Calculated properties

Q: What does PBEsol give for PbSiGe2 in C2/m, no. 12?
A: The lowest optical-branch frequency at the BZ center (negative for an imaginary mode) is 30.61 cm-1.

Task: estimate the LDA result for MgTaAu2 in P4/mmm, no. 123 (on the lattice of MgTaIr2).
Answer: computed E_g 0.00 eV

Q: What does PBEsol give for CdTiWO6 in P312?
A: The lowest optical-branch frequency at the BZ center (negative for an imaginary mode) is -97.37 cm-1, the average high-frequency dielectric constant is 5.803, the static refractive index n(0) averaged over directions is 2.409 and the n_e − n_o is -0.399.

Task: estimate the revTPSS result for In3Al3N2As4 in P3m1, no. 156.
Answer: average DOS within approximately ±0.4 eV of the Fermi level 0.063 states/eV per atom

Q: What does r²SCAN give for GeSi5 in P3m1, no. 156 (-2.25% biaxial strain in the (0001) plane)?
A: The strain energy is 15.38 meV per atom and the average of the two in-plane principal stresses (tension taken as positive) is -5.497 GPa.

Task: estimate the PBEsol result for Ba2FeAuN in P4/mmm, no. 123.
Answer: C13 22.64 GPa, C33 252.9 GPa, C44 18.81 GPa, largest atomic spin magnetic moment 0.494 Bohr magnetons, polycrystalline Poisson's ratio ν (Hill average) 0.294 and v_L (polycrystal) 3.685 km s⁻¹

Q: What does r²SCAN give for Ge6SiC in P3m1, no. 156 (+1.5% biaxial strain in the (0001) plane)?
A: The lattice parameter a is 3.870 angstrom, the cell parameter along the c axis is 12.49 angstrom, the density ρ is 4.878 g/cm³, the mean distance to the closest neighbouring atom is 2.280 angstrom, the shortest Si–neighbor distance in the first coordination shell is 2.378 angstrom and the d_max from Si to its first coordination shell is 2.391 angstrom.

Task: estimate the r²SCAN result for AgZnGaSe3 in Cm, no. 8.
Answer: volume 24.2 Å3/atom